When a bilayer of GaSe-type In2SSe (S-In-In-Se from the bottom) sliding from AbbA BccB to AbbA CaaC stacking (sites lettered from the bottom, anions in capitals) is calculated with HSE06-D3(BJ) on r²SCAN+rVV10 geometries (remark: not checked against measurements), the change in the electrostatic potential step (vacuum above minus below) is -26.1 mV and the switchable 2D polarization (half the magnitude of the change in the vertical dipole per area) is 0.115 pC/m.
When a bilayer of GaSe-type Ga2SSe (S-Ga-Ga-Se from the bottom) sliding from AbbA BccB to AbbA CaaC stacking (sites lettered from the bottom, anions in capitals) is calculated with HSE06-D3(BJ) on r²SCAN+rVV10 geometries (remark: not checked against measurements), the change in the electrostatic potential step (vacuum above minus below) is 17.7 mV and the switchable 2D polarization (half the magnitude of the change in the vertical dipole per area) is 0.078 pC/m.
We ran rev-vdW-DF2 on SnSSe on HfSe2 with the S plane at the interface (S-Sn-Se upward), sliding from AbC AcB to AbC BaC stacking (sites lettered from the bottom, anions in capitals, strained to a common lattice) (remark: not checked against measurements; rough, as the gap is nearly or fully closed) and found that its change in the electrostatic potential step (vacuum above minus below) is -134.0 mV and its switchable 2D polarization (half the magnitude of the change in the vertical dipole per area) is 0.593 pC/m.
We ran optB86b-vdW on a bilayer of boron phosphide on MoSSe (S-Mo-Se from the bottom) sliding from AbA Bc to AbA Ca stacking (sites lettered from the bottom, anions in capitals, strained to a common lattice) (remark: not checked against measurements; only one of the two stackings is stable, so it can't switch) and found that its change in the electrostatic potential step (vacuum above minus below) is 19.8 mV and its switchable 2D polarization (half the magnitude of the change in the vertical dipole per area) is 0.087 pC/m.
We ran r²SCAN+rVV10 on antiparallel bilayer CdBr2 sliding from AbC AcB to AbC BaC stacking (sites lettered from the bottom, anions in capitals) (remark: not checked against measurements) and found that its change in the electrostatic potential step (vacuum above minus below) is 12.2 mV, its switchable 2D polarization (half the magnitude of the change in the vertical dipole per area) is 0.054 pC/m, its interlayer binding energy is 11.76 meV/Å², its sliding barrier is 13.69 meV per unit cell, its sliding barrier per area is 1.006 meV/Å² and its peak interlayer shear stress is 223 MPa.
When a parallel bilayer of MoSi2N4 sliding from AbBcBbA BcCaCcB to AbBcBbA CaAbAaC stacking (at +4% biaxial strain, sites lettered from the bottom, anions in capitals) is calculated with HSE06-D3(BJ) on r²SCAN+rVV10 geometries (remark: not checked against measurements), the change in the electrostatic potential step (vacuum above minus below) is -389.8 mV and the switchable 2D polarization (half the magnitude of the change in the vertical dipole per area) is 1.726 pC/m.